DFT results

We ran HSE on Ba2Rh [P-3m1] and found that its lowest optical phonon at the zone centre (negative if imaginary) is 34.30 cm⁻¹.
We ran r2SCAN+D3(BJ) on aluminum monosulfide [R3̄m] and found that its lowest optical phonon at the zone centre (negative if imaginary) is 92.89 cm⁻¹, its mean lattice thermal conductivity at 300 K is 30.68 W/(m K), its lattice thermal conductivity across the c axis at 300 K is 44.60 W/(m K) and its mean lattice thermal conductivity at 300 K with a single isotope of each element is 31.16 W/(m K).
We ran r²SCAN on SnMgTe₂ [R3̄m] (at 2 GPa) and found that its lowest optical phonon at the zone centre (negative if imaginary) is 50.26 cm⁻¹.
When CdRbSbBr₃Cl₃ [P1] is calculated with HSE, the lowest optical phonon at the zone centre (negative if imaginary) is 23.90 cm⁻¹.
We ran GGA-PBEsol on GaInNa₂Te₄ [I4̄2m] and found that its lowest optical phonon at the zone centre (negative if imaginary) is 33.19 cm⁻¹.
When bismuth oxysulfide [P3̄m1] (ε_biax = -2% in the (0001) plane) is calculated with SOGGA11, the lowest optical phonon at the zone centre (negative if imaginary) is 73.21 cm⁻¹.
We ran GGA-PBEsol on Ag3AsO4 [P-43n] (+3% biaxial strain in the (001) plane) and found that its lowest optical phonon at the zone centre (negative if imaginary) is -41.11 cm⁻¹.
We ran r²SCAN on Al₃In₂P₃As₂ [R3m] and found that its lowest optical phonon at the zone centre (negative if imaginary) is 40.86 cm⁻¹, its mean lattice thermal conductivity at 300 K is 23.72 W/(m K), its lattice thermal conductivity across the c axis at 300 K is 29.68 W/(m K) and its mean lattice thermal conductivity at 300 K with a single isotope of each element is 23.76 W/(m K).
When Al₃InN₂Sb₂ [Cm] is calculated with GGA-PBEsol, the lowest optical phonon at the zone centre (negative if imaginary) is 28.59 cm⁻¹.
We ran GGA-PBEsol on AlInPAs [Cc] and found that its lowest optical phonon at the zone centre (negative if imaginary) is 68.13 cm⁻¹.
When Sn₆O [P3̄1m] is calculated with GFN1-xTB (tight binding), the lowest optical phonon at the zone centre (negative if imaginary) is -76.29 cm⁻¹.
When GaLi₃ [Fm3̄m] (at 3 GPa) is calculated with HSE, the lowest optical phonon at the zone centre (negative if imaginary) is 235.6 cm⁻¹.